DFT (r2SCAN) predicts that a Ga atom (neighbours O at 1.83, 1.83, 1.97 and 2.23 Å; H at 1.70 Å; nearest metal In at 2.94 Å; 1.7 Å from the defect) at an O vacancy holding one H (charge +1; as H on metal; the missing O was bonded to 2 In and 1 Ga; nearest metals Ga at 1.9 Å, In at 2.1 Å, In at 2.7 Å, In at 3.5 Å and In at 3.6 Å) in amorphous InGaZnO4 (remark: such values missed their lab check; a learned potential made the glass) has a quadrupole coupling C_Q of ⁷¹Ga of -20.8 MHz and a field-gradient asymmetry η of 0.42.